[PET-OMat-S (machine-learned potential)] Al3Ni4La [R-3m, no. 166]: shear modulus (Hill average) = 41.89 GPa, Young's modulus (Hill average) = 111.1 GPa, elastic constant C11 = 184.3 GPa, elastic constant C12 = 98.94 GPa, elastic constant C13 = 59.35 GPa, elastic constant C33 = 166.5 GPa
[r²SCAN] Co6TaHf2Sc3 [Cmmm, no. 65]: longitudinal speed of sound in a polycrystal = 5.144 km/s, transverse speed of sound in a polycrystal = 2.958 km/s, elastic Debye temperature = 392.1 K
[GGA-PBEsol] BeSe [P63/mmc], at 4 GPa: mean electron mass = 0.41 m_e
[GGA-PBEsol] AlCuAgMn [F-43m, no. 216], +1% biaxial strain in the (001) plane: net moment = 0.91 μB/atom
[r²SCANh] KCO2H [Cmcm, no. 63], +2% biaxial strain in the (100) plane: calculated band gap = 5.75 eV
[vdW-DF2] CsLaCdTe3 [Cmcm]: calculated smallest direct gap = 1.651 eV
[SOGGA] SrCd5P4 [P-3m1]: calculated band gap = 0.00 eV
[GGA-PBEsol] Cu2HgSnSSe3 [Amm2]: density of states within about 0.4 eV of the Fermi level = 0.317 states/eV per atom, energy relative to the Cm order = 44.71 meV/atom
[MACE-MPA-0 (machine-learned potential)] Ga4HgP4Te [R3m, no. 160]: lowest optical phonon at the zone centre (negative if imaginary) = 25.50 cm⁻¹
[r²SCAN] AlNi2Cd [P4/mmm, no. 123]: energy of formation = -0.33 eV/atom
[r²SCAN] Ti2Sn3 [Fdd2]: density of states within about 0.2 eV of the Fermi level = 0.723 states/eV per atom
[LDA] Nb2Se [P4/nmm, no. 129], +2% biaxial strain in the (001) plane, other dimensions held: density of states within about 0.2 eV of the Fermi level = 0.628 states/eV per atom
[GGA-PBEsol] In2B3P2Sb3 [R3m, no. 160]: density of states within about 0.2 eV of the Fermi level = 0.262 states/eV per atom
[rVV10] C4H8N10O8 [P-1, no. 2], at 6 GPa: hole mass (harmonic mean over directions) = 2.607 m_e
[HSE] Al2Cu2NiPtTi2 [P-4m2, no. 115]: elastic constant C33 = 206.1 GPa, elastic constant C44 = 109.9 GPa, Poisson's ratio (Hill average) = 0.334, longitudinal speed of sound in a polycrystal = 5.588 km/s, transverse speed of sound in a polycrystal = 2.792 km/s, elastic Debye temperature = 390.4 K
[HSE06+D3(BJ)] C3H3BrN2S3 [P21/m, no. 11]: volume = 16.2 Å³/atom